Calculated properties

K2Ni3Se4 in Fddd, temperature: 600, doping: 19 by r²SCAN → N_v*K* for 10¹⁹ electrons/cm³ at T = 600 K 2.8, thermoelectric power factor (PF) anisotropy ratio, best/worst axis, with electron doping optimized for the best axis (T = 600 K) 1.8, complexity factor at 600 K under 10¹⁹ cm⁻³ hole doping 1.8, p-type PF_best/PF_worst at 600 K and the optimal doping for the best axis 176.9
KSn in I41/acd, temperature: 600, doping: 19 by r²SCAN → N_v*K* for 10¹⁹ electrons/cm³ at T = 600 K 3.5, thermoelectric power factor (PF) anisotropy ratio, best/worst axis, with electron doping optimized for the best axis (T = 600 K) 7.7, complexity factor at 600 K under 10¹⁹ cm⁻³ hole doping 0.7, p-type PF_best/PF_worst at 600 K and the optimal doping for the best axis 2.0